Simulation summary

vdW-DF-cx predicts that PdNiGeSi in P2<sub>1</sub>/m ((001) plane strained biaxially by +4.5%, remaining dimensions unchanged) has a near-Fermi-level density of states (DOS, window half-width ≈ 0.2 eV) of 0.380 states/eV per atom.

DFT-LDA gives an ultrathin sheet of MoReS<sub>4</sub> (+2% equibiaxial in-plane strain) a near-Fermi-level density of states (DOS, window half-width ≈ 0.2 eV) of 0.544 states/eV per atom, an E(ε) − E(0) of 8.263 meV per atom and a mean in-plane 2D stress (positive = tensile) of 2.055 N/m.

DFT (PBE) predicts that KPdIn in F-43m has a near-Fermi-level density of states (DOS, window half-width ≈ 0.2 eV) of 0.531 states/eV per atom and an average v<sub>F</sub> of 4.929 10⁵ m/s.

r2SCAN meta-GGA predicts that HfCo2NiSi4 in Pm (on the lattice of HfPt2NiSi4) has a near-Fermi-level density of states (DOS, window half-width ≈ 0.2 eV) of 0.608 states/eV per atom.

SCAN predicts that Au<sub>5</sub>Sn in R32 (uniaxially strained by -4.5% along [1-100]) has a near-Fermi-level density of states (DOS, window half-width ≈ 0.2 eV) of 0.256 states/eV per atom.

DFT (PBEsol) gives Heusler Ni2MnSn in Fm-3m (-2.25% biaxial strain in the (111) plane) a near-Fermi-level density of states (DOS, window half-width ≈ 0.2 eV) of 0.646 states/eV per atom, an average v<sub>F</sub> of 4.389 10⁵ m/s, a spin polarisation of the electronic states near the Fermi level of -28.78 %, a largest local magnetic moment (spin contribution) of 3.412 μ_B, an E(ε) − E(0) of 13.77 meV per atom and an average in-plane stress (tensile positive) of -7.351 GPa.

r2SCAN meta-GGA gives TaTiRu<sub>3</sub>Co<sub>3</sub> in P4mm ((001) plane strained biaxially by -3%, remaining dimensions unchanged) a near-Fermi-level density of states (DOS, window half-width ≈ 0.2 eV) of 0.987 states/eV per atom, an E(ε) − E(0) of 46.77 meV per atom and an average in-plane stress (tensile positive) of -20.40 GPa.

DFT (PBEsol) gives Mg<sub>2</sub>CuCd in Fm-3m (in the unit cell of Mg<sub>2</sub>AuCd) a near-Fermi-level density of states (DOS, window half-width ≈ 0.2 eV) of 0.297 states/eV per atom, an average v<sub>F</sub> of 11.99 10⁵ m/s, a Voigt–Reuss–Hill shear modulus of 19.72 GPa, an aggregate Young's modulus Y (VRH) of 52.37 GPa, a C<sub>11</sub> of 58.09 GPa and a C<sub>12</sub> of 46.99 GPa.